First-principles data

PBEsol gives a (001)-oriented surface of Cl1 F2 Na1 Sn1 [P2₁/m, #11] (7.7-Å-thick slab) a mean nearest-neighbour (NN) spacing of 2.288 Å, a film thickness (nucleus to nucleus) of 6.018 Å and a shortest nearest-neighbor distance of 2.067 Å. r2SCAN predicts that vanadium on the Mo site in γ-molybdenum monocarbide (1 out of 18) has a substitutional energy of 0.0 eV. r2SCAN gives a neutral Zn vacancy (6-fold site) in NiZn2O4 [Imma] (28-atom cell, from the pure elements) a formation energy E_f of 5.6 eV. r2SCAN gives a neutral O interstitial in CaPd4Au8 [C2/m] (26-atom cell) (remark: doubtful) an electronic DOS in a window of about ±0.4 eV centered on the Fermi energy of 0.353 states/eV per atom. r2SCAN gives the (100) surface of Ba3GeO [Pnma] (3.8 Å film) an ionization energy of 2.1 eV. PET-OMAD-S (machine-learned potential) predicts that the I_Te defect (next to 2 Mo and 1 W) in Mo3 Se5 Te3 W1 [P1, #1] (1 out of 6) (remark: doubtful: it includes the strain energy of another functional's geometry) has a substitutional energy of 0.9 eV. HSE06 predicts that the (10-10) surface of YNi2In [P63/mmc] (7.5 Å film) has an electronic DOS in a window of about ±0.2 eV centered on the Fermi energy of 0.523 states/eV per atom. r2SCAN predicts that a two-dimensional structure of CoCl₃ (cobalt(III) chloride) [P3̄1m, #162] (4L) has a calculated VBM–CBM gap of 1.6 eV.